wurtzite-type Al0.67Sc0.33N(0001) capacitor with Ti-terminated TiN(111) electrodes at zero bias, 8 cation planes thick, ordered alloy with zigzag chains of the rarer cation, rock-salt TiN strained to fit the film, abrupt single-domain model, with Nb in place of the metal of the electrode's first plane at its top interface by PBEsol on r2SCAN+rVV10 geometries (remark: not checked against measurements; the electrode is strained by up to 5.6%; such voltages were far off in lab checks, mostly with the wrong sign) → built-in bias Vbi (TE minus BE electron barrier, D = 0) -0.04 V